Relaxed structures from a DFT study of Sc(Me-amd)3 adsorbed on Al/Sc-terminated Al3Sc(111) precovered with 2.0 Me-amd per nm²

They can include metastable forms and reference structures, such as a clean host or a free molecule. Learned potentials proposed many of the starting structures, and made any amorphous part.

A slab (Al84C28H63N14Sc29), relaxed in rev-vdW-DF2 with the first 56 atoms held:
218
Lattice="15.3199 0 0 -7.66 13.2674 0 0 0 32.5" pbc="T T F"
Sc 0 0 6
Al 7.66 0 6
Al 2.736 0.948 6
Al 10.396 0.948 6
Sc 5.471 1.895 6
Al 13.131 1.895 6
Al 0.547 2.843 6
Al 8.207 2.843 6
Al 3.283 3.791 6
Sc 10.943 3.791 6
Al -1.641 4.738 6
Al 6.019 4.738 6
Sc 1.094 5.686 6
Al 8.754 5.686 6
Al -3.83 6.634 6
Al 3.83 6.634 6
Al -1.094 7.581 6
Sc 6.566 7.581 6
Al 1.641 8.529 6
Al 9.301 8.529 6
Sc -3.283 9.477 6
Al 4.377 9.477 6
Al -0.547 10.424 6
Al 7.113 10.424 6
Al -5.471 11.372 6
Sc 2.189 11.372 6
Al -2.736 12.32 6
Al 4.924 12.32 6
Al 6.019 0.316 8.364
Al 13.678 0.316 8.364
Al 1.094 1.264 8.364
Sc 8.754 1.264 8.364
Al 3.83 2.211 8.364
Al 11.49 2.211 8.364
Sc -1.094 3.159 8.364
Al 6.566 3.159 8.364
Al 1.641 4.107 8.364
Al 9.301 4.107 8.364
Sc 4.377 5.054 8.364
Al 12.037 5.054 8.364
Al -0.547 6.002 8.364
Al 7.113 6.002 8.364
Al 2.189 6.95 8.364
Sc 9.848 6.95 8.364
Al -2.736 7.897 8.364
Al 4.924 7.897 8.364
Sc 0 8.845 8.364
Al 7.66 8.845 8.364
Al -4.924 9.793 8.364
Al 2.736 9.793 8.364
Al -2.189 10.74 8.364
Sc 5.471 10.74 8.364
Al 0.547 11.688 8.364
Al 8.207 11.688 8.364
Sc -4.377 12.636 8.364
Al 3.283 12.636 8.364
Al 4.359 0.593 10.718
Sc 12.043 0.654 10.712
Al 7.135 1.592 10.696
Sc 2.211 2.514 10.701
Al 9.809 2.51 10.718
Al 4.907 3.53 10.7
Al 12.631 3.454 10.719
Al 10.37 5.394 10.738
Sc -2.214 6.262 10.744
Sc 3.266 8.222 10.684
Al -0.527 1.583 10.79
Al 0.008 4.388 10.8
Al 2.752 5.368 10.757
Al 5.463 6.341 10.756
Al 0.539 7.242 10.752
Al 8.205 7.261 10.815
Al -4.372 8.183 10.759
Al -1.615 9.142 10.76
Al 5.998 9.209 10.761
Al 1.088 10.113 10.771
Sc 8.754 10.068 10.789
Al -3.839 11.05 10.76
Al 3.848 11.072 10.774
Al 6.562 12.005 10.782
Al -5.998 12.928 10.809
Al 1.635 12.965 10.812
Sc 7.636 4.455 10.877
Sc -1.095 12.007 11.013
Sc 5.478 1.923 12.913
Sc 10.951 3.788 12.947
Al 3.847 6.617 13.037
Al -1.073 7.525 12.977
Al 10.39 0.98 13.111
Al 13.089 1.967 13.122
Al 0.625 2.838 13.144
Al 8.238 2.764 13.102
Al 3.351 3.792 13.097
Al 1.584 8.523 13.093
Sc -3.233 9.466 13.11
Al 4.367 9.533 13.086
Al 7.027 10.512 13.105
Al -5.409 11.391 13.139
Al 4.881 12.282 13.128
Al 2.781 0.951 13.16
Sc 1.123 5.668 13.245
Al 11.408 6.631 13.177
Sc 6.522 7.664 13.213
Sc 15.285 0.047 13.3
Sc 2.144 11.359 13.283
Al 9.316 8.533 13.436
Al -0.541 10.304 13.352
Al -2.782 12.415 13.422
Al -1.634 4.691 13.504
Al 5.976 4.753 13.451
Al 8.729 5.645 13.503
Al 7.691 0.144 13.596
N -1.641 9.954 15.139
H -0.471 8.204 15.264
N 6.242 4.683 15.427
N 6.818 8.109 15.394
N 9.039 8.769 15.39
N -2.612 12.06 15.385
N 8.472 5.359 15.479
N 0.746 5.751 15.481
H 2.757 6.32 15.528
H 4.889 7.317 15.545
H 2.86 9.722 15.534
N 1.649 11.431 15.483
N 8.022 0.089 15.556
N 14.879 0.209 15.639
H 7.279 2.037 15.639
H 4.183 4.408 15.561
N -1.372 4.791 15.554
H -4.214 8.905 15.578
H 4.479 0.772 15.698
Sc -0.76 2.462 15.745
H 11.949 4.208 15.69
H 10.332 6.252 15.707
H 10.854 0.346 15.861
H 2.766 2.713 15.942
C -1.171 8.778 15.89
C -2.21 10.921 15.918
H -6.091 12.97 15.866
N 12.831 1.091 15.97
C 7.875 8.591 16.039
C 13.602 0.035 16.114
C 7.375 4.917 16.101
H 8.135 11.594 16.102
H 11.008 2.079 16.191
C 5.066 4.325 16.208
C -0.333 5.461 16.172
C 1.899 6.277 16.215
C 5.604 7.873 16.172
H -2.001 8.098 16.16
C -5.116 9.176 16.157
C 2.237 10.315 16.221
H 5.88 11.166 16.232
C 0.993 12.352 16.188
C 7.676 1.277 16.331
C -2.651 4.803 16.276
C 9.594 5.727 16.327
H -3.06 5.824 16.349
H -5.082 10.268 16.338
C -7.062 12.676 16.29
C -3.132 13.098 16.266
C 11.453 1.096 16.409
H 5.099 8.811 16.474
H 5.104 3.281 16.572
H 1.731 7.306 16.582
H 1.472 9.632 16.635
H -4.16 12.875 16.603
H 8.559 1.719 16.831
H 10.09 4.846 16.776
H -0.627 9.06 16.808
C 5.538 12.038 16.812
H 4.45 11.98 16.921
C 2.443 2.619 16.989
N 1.005 2.698 17.033
H 6.905 1.097 17.102
H 4.912 4.994 17.074
H 2.175 5.63 17.067
H 9.298 6.404 17.148
H 5.792 7.267 17.079
H 10.287 8.652 17.128
H 2.884 10.642 17.055
H -2.501 13.254 17.156
H 12.741 4.366 17.285
H 2.838 1.659 17.373
C -2.41 10.672 17.398
H -7.027 12.847 17.387
H 11.361 0.903 17.495
C 7.781 8.966 17.506
H 2.922 3.43 17.57
C 7.428 4.647 17.591
C -0.497 5.835 17.626
H -2.637 9.619 17.599
C 0.981 12.286 17.701
H -1.388 6.468 17.759
H 6.759 9.258 17.774
H 8.45 9.801 17.751
H -3.231 11.278 17.795
H 5.997 11.987 17.816
H 6.694 3.891 17.89
H 8.423 4.29 17.888
N -0.998 2.562 18.005
H 0.367 6.383 18.012
H -1.501 10.924 17.968
H 0.859 11.25 18.046
C 0.323 2.432 18.147
H 1.936 12.649 18.119
H 0.181 12.894 18.136
H -0.65 4.929 18.233
H 7.221 5.56 18.175
H 8.061 8.119 18.157
H 12.411 2.519 18.836
C 13.428 2.172 19.069
H 13.369 1.073 19.213
H 2.042 1.916 19.374
C 0.953 2 19.449
H 0.545 1.029 19.77
H 13.706 2.611 20.046
H 0.714 2.724 20.244

A slab (Al84C28H63N14Sc29), relaxed in rev-vdW-DF2 with the first 56 atoms held:
218
Lattice="15.3199 0 0 -7.66 13.2674 0 0 0 32.5" pbc="T T F"
Sc 0 0 6
Al 7.66 0 6
Al 2.736 0.948 6
Al 10.396 0.948 6
Sc 5.471 1.895 6
Al 13.131 1.895 6
Al 0.547 2.843 6
Al 8.207 2.843 6
Al 3.283 3.791 6
Sc 10.943 3.791 6
Al -1.641 4.738 6
Al 6.019 4.738 6
Sc 1.094 5.686 6
Al 8.754 5.686 6
Al -3.83 6.634 6
Al 3.83 6.634 6
Al -1.094 7.581 6
Sc 6.566 7.581 6
Al 1.641 8.529 6
Al 9.301 8.529 6
Sc -3.283 9.477 6
Al 4.377 9.477 6
Al -0.547 10.424 6
Al 7.113 10.424 6
Al -5.471 11.372 6
Sc 2.189 11.372 6
Al -2.736 12.32 6
Al 4.924 12.32 6
Al 6.019 0.316 8.364
Al 13.678 0.316 8.364
Al 1.094 1.264 8.364
Sc 8.754 1.264 8.364
Al 3.83 2.211 8.364
Al 11.49 2.211 8.364
Sc -1.094 3.159 8.364
Al 6.566 3.159 8.364
Al 1.641 4.107 8.364
Al 9.301 4.107 8.364
Sc 4.377 5.054 8.364
Al 12.037 5.054 8.364
Al -0.547 6.002 8.364
Al 7.113 6.002 8.364
Al 2.189 6.95 8.364
Sc 9.848 6.95 8.364
Al -2.736 7.897 8.364
Al 4.924 7.897 8.364
Sc 0 8.845 8.364
Al 7.66 8.845 8.364
Al -4.924 9.793 8.364
Al 2.736 9.793 8.364
Al -2.189 10.74 8.364
Sc 5.471 10.74 8.364
Al 0.547 11.688 8.364
Al 8.207 11.688 8.364
Sc -4.377 12.636 8.364
Al 3.283 12.636 8.364
Al 4.413 0.617 10.744
Sc 12.02 0.678 10.708
Al -0.513 1.56 10.692
Sc 2.186 2.496 10.723
Al 0.043 4.473 10.748
Al 10.388 5.351 10.722
Sc -2.194 6.337 10.738
Al 5.441 6.295 10.745
Al -4.396 8.204 10.685
Sc 3.294 8.234 10.71
Al -1.564 9.139 10.726
Al -3.817 11.061 10.696
Al 7.112 1.575 10.769
Al 9.813 2.488 10.815
Al 4.883 3.463 10.779
Al 12.669 3.5 10.806
Sc 7.641 4.402 10.77
Al 2.753 5.357 10.841
Al 0.547 7.26 10.839
Al 8.211 7.253 10.768
Al 6.012 9.162 10.761
Al 1.11 10.102 10.752
Sc 8.736 10.083 10.848
Al 3.849 11.083 10.756
Al 6.546 11.97 10.789
Al -5.942 12.918 10.818
Al 1.643 12.947 10.75
Sc -1.051 11.991 10.853
Sc -3.245 9.476 12.919
Al 13.284 1.847 12.999
Al 0.484 2.998 12.995
Al 5.835 4.751 13.028
Al 8.852 5.755 13.027
Al 11.407 6.773 13.008
Al 1.652 8.604 13.043
Al 4.863 12.334 13.033
Al 7.802 0.195 13.144
Sc 10.96 3.788 13.125
Al 3.85 6.649 13.116
Al -2.811 12.316 13.104
Sc -7.609 13.24 13.13
Al 2.751 0.981 13.245
Al -1.599 4.815 13.231
Sc 6.57 7.573 13.193
Al 4.446 9.533 13.194
Al -5.32 11.286 13.153
Sc 2.158 11.357 13.204
Al 10.444 0.939 13.288
Sc 5.457 1.904 13.262
Al 3.232 3.798 13.268
Al -1.132 7.625 13.284
Al 7.077 10.444 13.321
Al 8.081 3.087 13.516
Sc 1.13 5.855 13.521
Al 9.364 8.505 13.546
Al -0.601 10.404 13.46
N 12.539 4.103 14.625
N 1.559 0.367 14.689
N 11.025 2.167 14.731
C 12.457 2.615 14.722
N 7.653 11.71 14.745
C -6.231 12.141 14.817
N 7.743 3.44 15.443
N 6.993 7.375 15.387
N 5.848 2.111 15.465
H 9.413 4.686 15.537
H -0.238 5.125 15.537
N 9.14 8.256 15.495
H 4.204 0.827 15.566
H -3.063 5.931 15.59
H -4.12 8.523 15.625
N -0.452 10.716 15.551
N 1.791 11.047 15.564
H 1.489 2.23 15.657
H 6.066 5.513 15.732
H 4.964 6.88 15.675
H 3.261 12.577 15.725
H -1.012 2.447 15.792
C 12.287 4.863 15.848
N 1.385 6.442 15.779
H -2.453 10.185 15.808
H 5.839 11.46 15.767
H 13.296 0.98 15.886
C 1.396 1.16 15.912
C 13.277 2.082 15.89
Sc 0.905 8.828 15.906
H 3.829 10.923 15.93
H 9.391 1.675 15.957
C 5.957 6.572 16.03
C 0.596 11.461 15.993
C 6.901 11.634 16.003
H -4.445 11.854 16.012
H -2.154 11.929 15.974
C 10.458 1.915 16.059
C 6.735 2.854 16.118
C 8.031 7.789 16.106
H -5.638 10.528 16.093
C -5.518 11.613 16.05
C 4.792 1.468 16.24
C 8.575 4.383 16.18
C -1.745 10.93 16.199
C 3 11.6 16.165
H 11.32 4.616 16.315
C 0.556 5.34 16.279
C 10.362 8.271 16.293
H 0.414 1.015 16.387
H 1.119 4.404 16.43
H 8.024 5.297 16.434
H -2.255 7.475 16.352
H 7.375 0.07 16.459
N 2.854 8.026 16.468
H 10.957 1.069 16.564
H -2.245 4.717 16.61
C 2.442 6.778 16.578
H 4.755 8.916 16.564
H 7.244 10.796 16.64
H 6.961 12.558 16.603
H 2.167 0.928 16.668
H 4.093 2.201 16.682
H 10.556 2.777 16.735
H 10.579 7.277 16.723
H 12.893 2.412 16.875
C 0.373 12.598 16.947
H 5.178 0.818 17.05
H 3.259 4.844 16.98
H -5.931 12.036 16.987
H 8.985 3.965 17.115
H 5.968 6.614 17.13
H -4.954 9.005 17.12
H 0.039 5.61 17.219
C 3.933 8.607 17.234
H 1.308 13.092 17.223
H -1.676 10.802 17.294
H 2.927 11.711 17.259
C -1.947 7.663 17.387
N -0.629 8.245 17.352
C 3.001 5.76 17.539
C 6.647 3.077 17.613
C 8.02 7.776 17.624
H 3.564 9.506 17.743
H 6.622 4.154 17.84
H -2.697 8.336 17.842
H -1.993 6.697 17.929
H -0.128 12.244 17.86
H 8.475 6.86 18.04
H 4.348 7.941 18.005
H 7.003 7.858 18.022
H 8.597 8.626 18.01
H 5.76 2.617 18.056
H 7.537 2.667 18.119
H 3.895 6.114 18.06
N 0.942 9.605 18.193
H 2.246 5.488 18.292
C -0.141 8.876 18.425
H 2.408 10.893 18.961
C 1.599 10.242 19.315
H -1.511 7.957 19.84
C -0.781 8.772 19.791
H 0.917 10.88 19.912
H 2.06 9.516 20.017
H -1.299 9.711 20.049
H -0.017 8.607 20.563

A slab (Al84C28H63N14Sc29), relaxed in rev-vdW-DF2 with the first 56 atoms held:
218
Lattice="15.3199 0 0 -7.66 13.2674 0 0 0 32.5" pbc="T T F"
Sc 0 0 6
Al 7.66 0 6
Al 2.736 0.948 6
Al 10.396 0.948 6
Sc 5.471 1.895 6
Al 13.131 1.895 6
Al 0.547 2.843 6
Al 8.207 2.843 6
Al 3.283 3.791 6
Sc 10.943 3.791 6
Al -1.641 4.738 6
Al 6.019 4.738 6
Sc 1.094 5.686 6
Al 8.754 5.686 6
Al -3.83 6.634 6
Al 3.83 6.634 6
Al -1.094 7.581 6
Sc 6.566 7.581 6
Al 1.641 8.529 6
Al 9.301 8.529 6
Sc -3.283 9.477 6
Al 4.377 9.477 6
Al -0.547 10.424 6
Al 7.113 10.424 6
Al -5.471 11.372 6
Sc 2.189 11.372 6
Al -2.736 12.32 6
Al 4.924 12.32 6
Al 6.019 0.316 8.364
Al 13.678 0.316 8.364
Al 1.094 1.264 8.364
Sc 8.754 1.264 8.364
Al 3.83 2.211 8.364
Al 11.49 2.211 8.364
Sc -1.094 3.159 8.364
Al 6.566 3.159 8.364
Al 1.641 4.107 8.364
Al 9.301 4.107 8.364
Sc 4.377 5.054 8.364
Al 12.037 5.054 8.364
Al -0.547 6.002 8.364
Al 7.113 6.002 8.364
Al 2.189 6.95 8.364
Sc 9.848 6.95 8.364
Al -2.736 7.897 8.364
Al 4.924 7.897 8.364
Sc 0 8.845 8.364
Al 7.66 8.845 8.364
Al -4.924 9.793 8.364
Al 2.736 9.793 8.364
Al -2.189 10.74 8.364
Sc 5.471 10.74 8.364
Al 0.547 11.688 8.364
Al 8.207 11.688 8.364
Sc -4.377 12.636 8.364
Al 3.283 12.636 8.364
Al 4.364 0.609 10.748
Al 7.129 1.561 10.71
Sc 2.217 2.499 10.745
Al 9.88 2.551 10.722
Sc 7.641 4.409 10.713
Al 2.728 5.379 10.733
Al 5.455 6.343 10.729
Al 0.556 7.243 10.738
Al 1.108 10.113 10.678
Al 3.897 11.07 10.725
Sc -1.074 11.98 10.721
Al 1.636 13.001 10.703
Sc 12.023 0.652 10.757
Al -0.543 1.587 10.829
Al 4.908 3.541 10.814
Al 12.614 3.478 10.799
Al 0.005 4.406 10.773
Al 10.365 5.385 10.754
Sc -2.198 6.335 10.754
Al 8.209 7.252 10.785
Al -4.368 8.24 10.751
Sc 3.253 8.229 10.794
Al 6.017 9.192 10.785
Sc 8.761 10.088 10.815
Al -3.838 11.014 10.767
Al 6.566 12.011 10.817
Al -6.013 12.921 10.817
Al -1.589 9.146 10.852
Sc 2.238 11.407 12.918
Al -2.803 12.31 12.914
Al 8.343 2.719 12.951
Al 3.875 6.549 13.04
Al 11.293 6.683 12.999
Sc 5.509 1.868 13.078
Al 0.554 2.876 13.12
Al 3.224 3.872 13.112
Al -1.605 4.718 13.102
Al 8.694 5.721 13.082
Al -0.992 7.583 13.139
Al 4.396 9.564 13.143
Al 0.114 13.259 13.093
Al 13.18 1.981 13.205
Al 6.03 4.774 13.222
Sc 6.55 7.624 13.246
Al -0.399 10.425 13.156
Al 7.06 10.456 13.172
Al 4.922 12.289 13.204
Al 2.767 0.936 13.328
Sc 10.948 3.8 13.256
Sc 1.098 5.725 13.26
Sc -3.187 9.466 13.265
Al -5.393 11.434 13.319
Sc 15.286 0.026 13.388
Al 1.645 8.595 13.373
Al 10.438 0.929 13.501
Al 9.306 8.579 13.589
N 5.681 3.461 14.618
N 4 1.642 14.714
C 4.229 3.118 14.792
N -1.891 8.03 14.955
N -1.46 10.3 14.957
H -2.407 5.999 15.085
H -1.317 12.387 15.119
N 1.769 8.508 15.338
H 1.594 10.572 15.356
N 10.467 3.435 15.471
H 7.577 3.714 15.476
H 10.577 5.527 15.507
N 1.225 6.266 15.453
N 6.885 7.573 15.471
N 10.494 1.105 15.552
H 4.846 7.11 15.581
N 9.032 8.46 15.551
C -1.697 9.166 15.647
H 0.413 4.363 15.714
N 15.02 0.27 15.773
C 6.584 3.328 15.766
C -2.194 6.843 15.757
H -4.527 9.539 15.802
H 5.563 9.813 15.845
C -1.357 11.508 15.78
H 2.761 12.3 15.808
H -3.764 13.1 15.769
Sc 12.784 0.483 15.89
C 4.232 0.869 15.938
H 0.544 2.175 15.857
H 1.174 13.079 15.945
C 3.641 3.728 16.049
H 3.615 4.826 15.971
C 1.976 9.773 16.021
H 6.73 2.28 16.084
C 10.226 2.329 16.139
C 1.581 7.398 16.06
H 5.295 0.83 16.235
H 2.618 3.355 16.171
H -1.813 3.96 16.236
C 10.262 4.708 16.17
C 5.739 7.065 16.225
C 7.985 7.86 16.155
H 3.039 9.981 16.227
C 2.242 13.19 16.206
H 1.693 0.886 16.25
C 0.792 5.19 16.332
N 6.059 11.786 16.293
C 0.648 1.209 16.371
H 9.198 4.892 16.407
H -1.337 6.563 16.382
H -3.075 6.984 16.399
C 10.158 8.849 16.385
H -0.44 11.509 16.394
H -2.23 11.627 16.441
C 7.254 12.314 16.395
H 5.86 6.011 16.532
H 6.245 3.905 16.648
H -5.996 11.803 16.574
H -4.542 7.99 16.696
C 5.702 10.465 16.728
H 3.667 1.272 16.799
H 4.205 3.458 16.963
H 1.591 4.791 16.977
H -0.023 5.507 17.004
H 1.407 9.859 16.964
H 10.851 4.774 17.103
H 5.524 7.667 17.129
N 12.977 2.218 17.217
C -1.761 9.207 17.155
C 8.405 11.755 17.18
C -1.831 3.56 17.261
H 9.856 9.385 17.301
H 4.747 10.501 17.275
H 2.368 13.19 17.297
H 6.449 9.993 17.387
H 0.451 1.368 17.451
H 8.629 1.832 17.487
C 9.612 2.33 17.517
H -2.666 9.733 17.501
H 8.233 10.717 17.476
C 1.788 7.436 17.561
C 8.102 7.487 17.621
H -1.759 8.21 17.601
H -0.902 9.767 17.551
H -0.804 3.609 17.667
H 2.519 8.205 17.841
H 9.464 3.341 17.906
H 12.864 4.238 17.878
H 2.156 6.469 17.927
H 7.455 6.636 17.863
H 9.134 7.213 17.877
N 12.333 0.285 18.125
H 0.85 7.652 18.102
H -6.753 12.358 18.09
H 10.244 1.767 18.22
C 12.857 1.494 18.332
H 7.812 8.319 18.285
H 3.86 11.791 18.88
C 4.588 12.564 19.172
H 5.549 12.043 19.358
H -0.966 2.338 19.622
C 13.296 2.034 19.67
H 12.72 2.939 19.92
H 4.242 12.977 20.137
H 13.179 1.309 20.481

A slab (Al84C28H63N14Sc29), relaxed in rev-vdW-DF2 with the first 56 atoms held:
218
Lattice="15.3199 0 0 -7.66 13.2674 0 0 0 32.5" pbc="T T F"
Sc 0 0 6
Al 7.66 0 6
Al 2.736 0.948 6
Al 10.396 0.948 6
Sc 5.471 1.895 6
Al 13.131 1.895 6
Al 0.547 2.843 6
Al 8.207 2.843 6
Al 3.283 3.791 6
Sc 10.943 3.791 6
Al -1.641 4.738 6
Al 6.019 4.738 6
Sc 1.094 5.686 6
Al 8.754 5.686 6
Al -3.83 6.634 6
Al 3.83 6.634 6
Al -1.094 7.581 6
Sc 6.566 7.581 6
Al 1.641 8.529 6
Al 9.301 8.529 6
Sc -3.283 9.477 6
Al 4.377 9.477 6
Al -0.547 10.424 6
Al 7.113 10.424 6
Al -5.471 11.372 6
Sc 2.189 11.372 6
Al -2.736 12.32 6
Al 4.924 12.32 6
Al 6.019 0.316 8.364
Al 13.678 0.316 8.364
Al 1.094 1.264 8.364
Sc 8.754 1.264 8.364
Al 3.83 2.211 8.364
Al 11.49 2.211 8.364
Sc -1.094 3.159 8.364
Al 6.566 3.159 8.364
Al 1.641 4.107 8.364
Al 9.301 4.107 8.364
Sc 4.377 5.054 8.364
Al 12.037 5.054 8.364
Al -0.547 6.002 8.364
Al 7.113 6.002 8.364
Al 2.189 6.95 8.364
Sc 9.848 6.95 8.364
Al -2.736 7.897 8.364
Al 4.924 7.897 8.364
Sc 0 8.845 8.364
Al 7.66 8.845 8.364
Al -4.924 9.793 8.364
Al 2.736 9.793 8.364
Al -2.189 10.74 8.364
Sc 5.471 10.74 8.364
Al 0.547 11.688 8.364
Al 8.207 11.688 8.364
Sc -4.377 12.636 8.364
Al 3.283 12.636 8.364
Al 4.349 0.645 10.745
Sc 12.038 0.66 10.717
Sc 2.2 2.535 10.706
Al 9.804 2.504 10.717
Al 12.632 3.47 10.706
Al 10.387 5.4 10.714
Al 5.462 6.286 10.714
Al 8.222 7.228 10.675
Al -1.643 9.131 10.745
Al 6.026 9.208 10.702
Al 1.117 10.116 10.742
Sc 8.757 10.091 10.749
Sc -1.125 12.007 10.75
Al -0.545 1.619 10.78
Al 7.095 1.586 10.775
Al 4.932 3.49 10.799
Al 0.016 4.425 10.775
Al 2.772 5.383 10.777
Sc -2.174 6.285 10.78
Al 0.555 7.296 10.78
Al -4.362 8.184 10.758
Sc 3.326 8.241 10.778
Al 3.858 11.084 10.797
Al 6.569 12.024 10.793
Al -6.05 12.971 10.763
Al 1.625 12.986 10.786
Al -3.874 11.096 10.852
Sc 7.671 4.415 11.193
Sc 10.939 3.808 12.932
Sc 6.576 7.557 12.933
Al 9.243 8.304 13.001
Al -0.476 10.315 12.963
Al 7.632 0.089 13.099
Al 2.725 0.887 13.101
Al 10.376 1.012 13.116
Al 13.082 1.984 13.112
Al 0.596 2.912 13.092
Al 3.272 3.83 13.112
Al 3.914 6.619 13.141
Al 1.597 8.556 13.073
Al 7.055 10.442 13.099
Al 4.917 12.307 13.104
Sc 1.084 5.728 13.244
Al 11.46 6.624 13.176
Al -1.127 7.676 13.154
Sc -3.349 9.501 13.172
Al -5.584 11.447 13.22
Al -2.821 12.329 13.184
Sc -0.048 0.101 13.31
Sc 5.43 1.89 13.27
Sc 2.185 11.382 13.277
Al -1.661 4.724 13.38
Al 4.466 9.503 13.481
Al 8.272 2.798 13.659
Al 5.886 4.769 13.654
Al 8.764 5.667 13.704
N -2.81 11.082 14.91
N -5.067 10.513 14.965
H -0.887 11.818 15.166
N -1.551 4.93 15.44
N 0.469 6.082 15.417
H 8.203 10.439 15.382
H 4.738 0.214 15.532
N 5.324 2.215 15.513
H 6.183 8.631 15.524
N 4.327 9.572 15.452
C -3.854 10.494 15.548
N 2.482 10.967 15.473
N 8.526 3.006 15.639
H 11.95 3.908 15.641
N 5.786 4.483 15.595
H 2.436 6.772 15.649
H 0.96 12.371 15.647
N -0.014 0.566 15.68
H 7.94 1.019 15.704
Sc -0.763 2.727 15.679
N 9.026 5.284 15.657
H 9.921 7.157 15.748
C -1.58 11.155 15.698
H 2.674 3.818 15.829
H 6.324 6.474 15.777
H 9.039 8.93 15.769
C 9.137 10.024 15.79
H -1.089 10.17 15.804
H 11.315 0.038 15.87
H 11.813 5.658 15.893
H 2.036 0.803 15.96
N 13.143 1.068 16.011
C -0.666 5.812 16.023
C 12.458 4.785 16.09
C 3.351 10.198 16.124
C 5.53 3.323 16.219
C 1.46 6.872 16.152
H 1.211 7.951 16.153
C 5.376 8.916 16.22
C 14.117 0.221 16.262
C 4.999 1.001 16.252
H 11.213 1.752 16.317
C 8.899 4.109 16.294
C 1.507 11.67 16.292
H -6.164 12.422 16.277
C 1.216 0.211 16.392
C 8.354 1.768 16.392
C 5.948 5.666 16.416
C 9.428 6.449 16.432
C 11.799 0.834 16.469
H 5.023 8.008 16.729
H -1.761 11.588 16.697
H 9.297 1.37 16.797
H 9.232 10.361 16.835
H 0.769 10.993 16.761
H 5.44 11.7 16.77
H 5.842 0.631 16.864
H 4.121 1.12 16.915
N 0.948 3.366 16.902
C 2.362 3.618 16.867
H 4.986 5.997 16.854
H 8.556 6.962 16.886
C -3.658 9.825 16.889
H -4.349 8.984 17.014
H -2.638 9.443 16.995
H 5.832 9.58 16.976
H 1.974 12.267 17.098
H 7.641 1.873 17.225
H 2.948 2.754 17.232
H 12.544 4.606 17.174
H 6.67 5.535 17.241
H 10.145 6.222 17.236
H 1.581 6.525 17.195
H 7.177 11.67 17.184
C 6.279 12.297 17.156
C -1.058 6.453 17.331
H -2.085 6.841 17.262
H 1.151 0.446 17.473
H 11.748 0.55 17.539
H 2.656 4.494 17.478
H -0.397 7.285 17.593
C 3.224 10.024 17.624
C 5.51 3.333 17.736
H -3.84 10.539 17.714
C 9.228 4.044 17.774
N -0.988 2.952 17.932
H 10.316 4.155 17.925
H 2.172 9.854 17.896
H 3.812 9.181 17.997
C 0.323 3.166 18.061
H 6.503 3.607 18.125
H 4.809 4.088 18.117
H -1.038 5.713 18.149
H 5.237 2.365 18.164
H 8.932 3.095 18.227
H 3.547 10.93 18.163
H 6.027 12.608 18.184
H 8.743 4.859 18.331
H 12.455 2.525 18.721
C 13.5 2.606 19.058
H 1.868 2.415 19.357
C 1.065 3.169 19.376
H 13.762 1.633 19.523
H 1.554 4.143 19.534
H -1.802 3.366 19.864
H 0.41 2.963 20.229
